Calculated properties

formula; space group; case; theory; result
CrMo3C2N2; P-3m1; (11-20) surface, 4.2 Å film; GGA-PBEsol; "avg. NN distance rNN 2.010 Å; film thickness t from the outermost nuclear positions 2.652 Å; shortest nearest-neighbor distance 1.947 Å"
In2SeS; No. 160; 2D form, 2L; PBE+D3(BJ); "avg. NN distance rNN 2.598 Å; out-of-plane distance between the outermost atoms 13.47 Å; mean interlayer d-spacing 8.188 Å"
Ni2CuZn; Fm-3m; (110) surface, 4.0 Å film; GGA-PBEsol; "avg. NN distance rNN 2.407 Å; film thickness t from the outermost nuclear positions 2.507 Å; shortest nearest-neighbor distance 2.398 Å"
BiSbSeTe2; C2/m; sheet, 1 layer; PBE+D3(BJ); "avg. NN distance rNN 2.982 Å; out-of-plane distance between the outermost atoms 7.188 Å; unit-cell edge length a 4.217 Å; unit cell dimension b 7.316 Å"
titanium silicide TiSi; No. 225; (110) facet, 7.1 Å thick layer; GGA-PBEsol; "avg. NN distance rNN 2.490 Å; film thickness t from the outermost nuclear positions 5.838 Å; shortest nearest-neighbor distance 2.442 Å"
magnesium cadmium selenide MgCdSe2; No. 166; (11-20) facet, 3.9 Å thick layer; GGA-PBEsol; "avg. NN distance rNN 2.533 Å; film thickness t from the outermost nuclear positions 2.405 Å; shortest nearest-neighbor distance 2.519 Å"
gallium aluminum phosphide Ga3Al2P5; No. 160; (11-20) facet, 5.8 Å thick layer; GGA-PBE; "avg. NN distance rNN 2.357 Å; film thickness t from the outermost nuclear positions 4.316 Å; shortest nearest-neighbor distance 2.331 Å"
thortveitite-type Cd2As2O7 (110); -; 5.6 Å thick layer; GGA-PBE; "avg. NN distance rNN 1.823 Å; film thickness t from the outermost nuclear positions 4.515 Å; shortest nearest-neighbor distance 1.714 Å"
ruthenium iridium oxide RuIr3O8; No. 65; (010) facet, 9.5 Å thick layer; GGA-PBEsol; "avg. NN distance rNN 1.943 Å; film thickness t from the outermost nuclear positions 8.704 Å; shortest nearest-neighbor distance 1.900 Å"
Au-In-Sn compound Au2In3Sn; No. 160; (11-20) facet, 7.0 Å thick layer; GGA-PBEsol; "avg. NN distance rNN 2.803 Å; film thickness t from the outermost nuclear positions 4.933 Å; shortest nearest-neighbor distance 2.746 Å"
SrAl4; -; (100) film, about 11 Å thick, with Sn for the outermost Al; GGA-PBEsol; "avg. NN distance rNN 2.840 Å; out-of-plane distance between the outermost atoms 9.837 Å; substituent–host nearest-neighbor distance in the film 2.821 Å"
beta-GaS; -; 2D form, 3L; PBE+D3(BJ); "avg. NN distance rNN 2.356 Å; out-of-plane distance between the outermost atoms 20.19 Å; mean interlayer d-spacing 7.760 Å"
hexagonal ZnSe (10-10); -; 14.0 Å thick layer; GGA-PBE; "avg. NN distance rNN 2.439 Å; film thickness t from the outermost nuclear positions 12.09 Å; shortest nearest-neighbor distance 2.353 Å"
RuNiAl2; P4/mmm; (110) surface, 8.4 Å film; GGA-PBEsol; "avg. NN distance rNN 2.478 Å; film thickness t from the outermost nuclear positions 6.310 Å; shortest nearest-neighbor distance 2.413 Å"
MoPt2-type VNi2 (110); -; 8.1 Å thick layer; GGA-PBEsol; "avg. NN distance rNN 2.408 Å; film thickness t from the outermost nuclear positions 6.087 Å; shortest nearest-neighbor distance 2.396 Å"
tantalum iridium silicide TaIrSi2; No. 31; (010) facet, 11.2 Å thick layer; GGA-PBE; "avg. NN distance rNN 2.503 Å; film thickness t from the outermost nuclear positions 9.955 Å; shortest nearest-neighbor distance 2.418 Å"
ZrPtGe; F-43m; (110) surface, 4.3 Å film; GGA-PBEsol; "avg. NN distance rNN 2.547 Å; film thickness t from the outermost nuclear positions 2.232 Å; shortest nearest-neighbor distance 2.495 Å"
MoGeSi (110); No. 107; 11.6 Å thick layer; GGA-PBE; "avg. NN distance rNN 2.584 Å; film thickness t from the outermost nuclear positions 9.494 Å; shortest nearest-neighbor distance 2.514 Å"
K2PtCl6-type Rb2WCl6 (111); -; 22.7 Å thick layer; GGA-PBEsol; "avg. NN distance rNN 2.602 Å; film thickness t from the outermost nuclear positions 19.86 Å; shortest nearest-neighbor distance 2.360 Å"
hafnium zirconium oxide HfZrO4; No. 65; (100) facet, 10.3 Å thick layer; GGA-PBE; "avg. NN distance rNN 2.035 Å; film thickness t from the outermost nuclear positions 9.496 Å; shortest nearest-neighbor distance 1.979 Å"
CdZnCl2Br2; No. 8; 2D form, 2L; r2SCAN+D3(BJ); "avg. NN distance rNN 2.553 Å; out-of-plane distance between the outermost atoms 9.239 Å; mean interlayer d-spacing 6.124 Å"
VNbCN (11-20); No. 156; 8.7 Å thick layer; GGA-PBE; "avg. NN distance rNN 2.034 Å; film thickness t from the outermost nuclear positions 7.292 Å; shortest nearest-neighbor distance 1.887 Å"
VN; P63/mmc; (10-10) surface, 4.8 Å film; GGA-PBE; "avg. NN distance rNN 1.983 Å; film thickness t from the outermost nuclear positions 3.631 Å; shortest nearest-neighbor distance 1.970 Å"
platinum palladium silicide PtPdSi2; No. 31; (100) facet, 5.3 Å thick layer; GGA-PBEsol; "avg. NN distance rNN 2.383 Å; film thickness t from the outermost nuclear positions 3.378 Å; shortest nearest-neighbor distance 2.362 Å"
zirconium nitride Zr2N; No. 136; (001) facet, 4.9 Å thick layer; r²SCAN; "avg. NN distance rNN 2.126 Å; film thickness t from the outermost nuclear positions 3.165 Å; shortest nearest-neighbor distance 2.068 Å"
hexagonal WN (11-20); No. 187; 8.6 Å thick layer; GGA-PBE; "avg. NN distance rNN 2.140 Å; film thickness t from the outermost nuclear positions 7.052 Å; shortest nearest-neighbor distance 2.099 Å"
LaO; Fm-3m; (110) surface, 3.6 Å film; GGA-PBEsol; "avg. NN distance rNN 2.239 Å; film thickness t from the outermost nuclear positions 2.135 Å; shortest nearest-neighbor distance 2.239 Å"
InAlB2Sb4 (010); No. 8; 4.0 Å thick layer; GGA-PBEsol; "avg. NN distance rNN 2.330 Å; film thickness t from the outermost nuclear positions 3.087 Å; shortest nearest-neighbor distance 2.183 Å"
Ni-Mn-Fe compound Ni2MnFe; No. 123; (110) facet, 3.7 Å thick layer; GGA-PBE; "avg. NN distance rNN 2.436 Å; film thickness t from the outermost nuclear positions 2.108 Å; shortest nearest-neighbor distance 2.405 Å"
thortveitite-type Cd2V2O7 (110); -; 5.5 Å thick layer; GGA-PBE; "avg. NN distance rNN 1.808 Å; film thickness t from the outermost nuclear positions 4.386 Å; shortest nearest-neighbor distance 1.702 Å"
LaI2; I4/mmm; sheet, 1 layer; PBE+D3(BJ); "avg. NN distance rNN 3.352 Å; out-of-plane distance between the outermost atoms 3.801 Å; unit-cell edge length a 3.906 Å"
hcp Cu; P63/mmc; (10-11) surface, 5.9 Å film; GGA-PBE; "avg. NN distance rNN 2.535 Å; film thickness t from the outermost nuclear positions 4.113 Å; shortest nearest-neighbor distance 2.521 Å"